Calculated properties

crystal	space group	system	functional	remark	substitution energy [eV]
tetragonal Mn2FeSi	#139	Al on the Si site (Al(Si)), sublattice concentration 1/8	PBEsol	doubtful	0.9
Pd13Cu3	Amm2	Pt substituting for Pd (site 3 of 7), 1 in 26	PET-OMat-S (machine-learned potential)	-	-0.1
chalcopyrite CuGaTe2	-	Bi on the Ga site (Bi(Ga)), sublattice concentration 1/8	PBEsol	-	1.4
rhombohedral Hf5N4	#166	Zr on the Hf site (Zr(Hf)) (site 1 of 3), sublattice concentration 1/20	PET-OMAD-S (machine-learned potential)	-	-0.1
Ru2RhCo2Al5	P1	Pt substituting for Co (14-fold site), 1 in 6	MACE-MPA-0 (machine-learned potential)	-	-1.1
orthorhombic La5Ir2Sn	#69	Pb on the Sn site (Pb(Sn)), sublattice concentration 1/4	vdW-DF-cx	doubtful: it includes the strain energy of another functional's geometry	0.4
tetragonal MgCu2SiS4	#121	Sb on the Si site (Sb(Si)), sublattice concentration 1/4	HSE06	doubtful: it includes the strain energy of another functional's geometry	3.0
monoclinic AgCdInSe3	#8	Al on the Cd site (Al(Cd)), sublattice concentration 1/6	r²SCAN+SOC	doubtful: it includes the strain energy of another functional's geometry	0.0
cubic Ba3SiO5	#215	Al on the Si site (Al(Si)), sublattice concentration 1/4	r²SCAN+D4	-	2.6
chalcopyrite ZnSnP2	I-42d	Bi substituting for P, 1 in 16	r²SCAN	-	1.3
tetragonal HfNi2Si2	#139	Cd on the Hf site (Cd(Hf)), sublattice concentration 1/5	PBEsol	-	3.6
orthorhombic GaAl3N2Sb2	#35	Ge on the Sb site (Ge(Sb)), sublattice concentration 1/8	PBEsol	-	0.2
trigonal LiGaPb2O6	#162	Sb on the Pb site (Sb(Pb)), sublattice concentration 1/6	LDA	doubtful: it includes the strain energy of another functional's geometry	-2.4
Sr2ZnO3	C2/c	Al substituting for Zn, 1 in 4	r²SCAN	-	-1.8
tetragonal AgCuHgGeTe4	#82	Ga on the Hg site (Ga(Hg)), sublattice concentration 1/5	r²SCAN+D3(BJ)-ATM+SOC	doubtful: it includes the strain energy of another functional's geometry	0.0
Ti2Ga	I4/mmm	Si substituting for Ga, 1 in 9	PBEsol	-	-0.5
orthorhombic Cd2GeAs4	#62	Pb on the Cd site (Pb(Cd)), sublattice concentration 1/8	r²SCAN	-	0.8
tetragonal LaMnGe	#129	Sn on the Ge site (Sn(Ge)), sublattice concentration 1/8	r²SCAN	-	0.3
monoclinic Ba2Cd2Sb3	#12	In on the Cd site (In(Cd)) (site 1 of 2), sublattice concentration 1/8	PBEsol	doubtful: it relaxed to a cell whose proportions differ from the given one's by over 8%	0.4
monoclinic Ca3TeO6	#14	H on the O site (H(O)) (site 2 of 3), sublattice concentration 1/24	r²SCAN+D4	doubtful: it includes the strain energy of another functional's geometry	4.9
trigonal Cs2LiIrBr6	#164	Se on the Br site (Se(Br)), sublattice concentration 1/18	r²SCAN+D3(BJ)-ATM	-	1.9
orthorhombic Y7Au2Te2	#44	Al on the Au site (Al(Au)), sublattice concentration 1/6	SCAN+rVV10	doubtful: it includes the strain energy of another functional's geometry	1.8
rhombohedral ordered AlP0.5As0.5	#146	Zn on the Al site (Zn(Al)) (site 3 of 4), sublattice concentration 1/16	LDA	doubtful: it includes the strain energy of another functional's geometry	1.0
trigonal ScCoZn	#157	Pt on the Co site (Pt(Co)) (next to 6 Sc and 3 Zn), sublattice concentration 1/9	TM	doubtful: it includes the strain energy of another functional's geometry	-1.7